{"formula": "TiMoAs2", "sg": "Pmc21", "xc": "TPSS", "density of states within about 0.2 eV of the Fermi energy [states/eV per atom]": 0.444}